Computed values

* SrPbCuO₂F₂ in Cmcm: SevenNet-l3i5 (machine-learned potential) formation energy -2.06 eV/atom
* ScAgTiS₄ in Imma: PET-OMAD-S (machine-learned potential) formation energy -1.31 eV/atom
* YZr₂N₃ in P3̄m1: DFT-PBEsol formation energy -1.93 eV/atom
* Sr2TeBr2 in R-3m, sheet, 1 layer: optB88-vdW formation energy -2.15 eV/atom
* Fe3CoNi12 in P4/mmm: TM (remark: doubtful: it includes the strain energy of another functional's geometry) formation energy -0.06 eV/atom
* YZnNiGe₂ in I4̄m2: BEEF-vdW (remark: doubtful: it includes the strain energy of another functional's geometry) formation energy -0.51 eV/atom
* MgSc₂O in R3m: MACE-MPA-0 (machine-learned potential) formation energy -1.52 eV/atom
* TiSn₄S₉Se in Cm, atomically thin sheet, thickness 1 layer: r2SCAN+D3(BJ) formation energy -0.67 eV/atom
* Ta₃Nb₄N₇ in P3m1: DFT-HSE06 formation energy -1.29 eV/atom
* BaAg₅Zn₂ in Immm: BLYP (remark: doubtful: it includes the strain energy of another functional's geometry) formation energy -0.15 eV/atom
* KSrBrI₂ in Cmcm: DFT-PBEsol formation energy -1.91 eV/atom
* PdAgO2 in P2/m: DFT-PBEsol formation energy -0.36 eV/atom
* Ca₅ZnO₆ in C2/m: SevenNet-0 (machine-learned potential) formation energy -2.69 eV/atom
* Ca4SbTe2Br in Cccm: BLYP+D3(BJ) (remark: doubtful: it includes the strain energy of another functional's geometry) formation energy -1.84 eV/atom
* AgSO₄ in I4̄: DFT (LDA) (remark: doubtful: it includes the strain energy of another functional's geometry) formation energy -1.18 eV/atom
* Ti3Rh in Cmcm: r2SCAN+SOC (remark: doubtful: it includes the strain energy of another functional's geometry) formation energy -0.47 eV/atom